Simulation summary

According to DD-r2SCANH, C6H10INO2 (space group P-1) has a calculated electronic band gap of 6.7 eV.

According to r2SCAN+D3(BJ), Ca<sub>6</sub>SO<sub>2</sub>I<sub>6</sub> (space group P-31m) has a bulk modulus of 25 GPa.

According to LDA, Pt<sub>3</sub>VSe<sub>4</sub>Te<sub>4</sub> (space group P3m1) (spin polarization neglected) has an electronic density of states near the Fermi level (within about 0.4 eV) of 0.532 states/eV per atom.

At the EAM (force field) level, Cu<sub>3</sub>AgCo (space group R3m) shows a G<sub>VRH</sub> of 30.62 GPa, a VRH-averaged elastic modulus E of 84.73 GPa, a C11 of 170.3 GPa, a C12 of 96.27 GPa, a C13 of 85.34 GPa and a C33 of 224.5 GPa.

At the GGA-PBEsol level, CoRuSc<sub>4</sub> (space group I422) (at a pressure of 8 GPa) shows an electronic density of states near the Fermi level (within about 0.2 eV) of 0.998 states/eV per atom.

At the TM level, AuIr<sub>3</sub>Y<sub>4</sub> (space group P4/mmm) ([100] axis strained uniaxially by +2%) (remark: doubtful) shows an electronic density of states near the Fermi level (within about 0.2 eV) of 0.472 states/eV per atom.

At the GGA-PBEsol level, Ga<sub>6</sub>Hf<sub>5</sub> (space group Cmmm) shows an electronic density of states near the Fermi level (within about 0.4 eV) of 0.505 states/eV per atom.

According to mTASK, Mg<sub>3</sub>Cd<sub>3</sub>S<sub>2</sub>Se<sub>4</sub> (space group P3m1) has a calculated E<sub>g</sub>^dir of 3.137 eV.

At the LDA level, layered hexagonal MoMgN<sub>2</sub> ([11-20] axis strained uniaxially by +0.5%) shows an average electron effective mass of 0.58 m_e.

At the HSE06 level, Hg<sub>3</sub>Cd<sub>4</sub>Se<sub>3</sub>Te<sub>4</sub> (space group R3m) shows a calculated electronic band gap of 0.4 eV.

According to r²SCAN, uranium trialuminide (UAl<sub>3</sub>) (space group Pm-3m) ([001] axis strained uniaxially by +2.25%) (remark: not the ground state) has an electronic density of states near the Fermi level (within about 0.2 eV) of 0.655 states/eV per atom, a spin polarization near the Fermi level of 38.49 %, a maximum atom-resolved spin moment of 2.236 Bohr magnetons, a strain energy E<sub>s</sub> of 4.548 meV per atom and a uniaxial stress (tension positive) of 3.305 GPa.

According to BEEF-vdW, ordered Cd<sub>0.6</sub>Zn<sub>0.4</sub>S<sub>0.4</sub>Te<sub>0.6</sub> (space group Imm2) has a hole effective mass (harmonic mean over directions) of 0.200 m_e.

According to r²SCAN, Al<sub>3</sub>Cu<sub>10</sub>Ni (space group P3m1) (at a pressure of 12 GPa) (remark: doubtful) has an electronic density of states near the Fermi level (within about 0.4 eV) of 0.362 states/eV per atom.

According to HSE06, GeSnC (space group I4<sub>1</sub>md) has a calculated electronic band gap of 0.0 eV.

According to GGA-PBEsol, gallium bismuthide (GaBi) (space group I4/m) (at a pressure of 1 GPa) (remark: doubtful) has an electronic density of states near the Fermi level (within about 0.2 eV) of 0.470 states/eV per atom.

According to GGA-PBEsol, CaPAsO<sub>6</sub> (space group P312) has a ΔH<sub>f</sub> of -2.1 eV per atom.

At the LAK level, LiSc<sub>2</sub>CSn (space group P4/mmm) shows a calculated electronic band gap of 0.0 eV.

In experiments on Nb2C (phase not stated), the formation enthalpy is -186.3 kJ/mol (298 K). At the PET-OMat-S (machine-learned potential) level, α-diniobium carbide (space group Pnma) shows a ΔH<sub>f</sub> of -0.5 eV per atom.

At the HSE06 level, Mo<sub>4</sub>Ti<sub>3</sub>Nb<sub>2</sub> (space group P-3m1) shows an electronic density of states near the Fermi level (within about 0.2 eV) of 0.741 states/eV per atom.

At the GGA-PBEsol level, Si3C2Ge (space group Cm) shows a shortest center-to-vertex distance in the C coordination polyhedron of 1.876 angstrom and a maximum first-shell C–neighbour separation r<sub>max</sub> of 2.037 angstrom.

At the WC level, SnNiAu (space group P-62m) (-0.8% equibiaxial strain in (11-20)) shows an electronic density of states near the Fermi level (within about 0.2 eV) of 0.558 states/eV per atom.

According to SCAN, cobalt diphosphide (CoP<sub>2</sub>) (space group Pa-3) has an electronic density of states near the Fermi level (within about 0.4 eV) of 0.709 states/eV per atom.

According to PBEsol+D3(BJ), C<sub>24</sub>H<sub>15</sub>AsF<sub>6</sub>O<sub>8</sub>S<sub>8</sub> (space group P-1) (remark: doubtful: the gap is so narrow that the bands may be crossed or inverted) has a calculated E<sub>g</sub>^dir of 0.082 eV.

According to r²SCAN, AlIn<sub>6</sub>Sb<sub>3</sub>As<sub>4</sub> (space group R3m) (remark: doubtful) has an electronic density of states near the Fermi level (within about 0.4 eV) of 0.466 states/eV per atom.